{"formula": "CoTeCl", "sg": "P2_1/m", "xc": "rev-vdW-DF2", "B0 [GPa]": 36}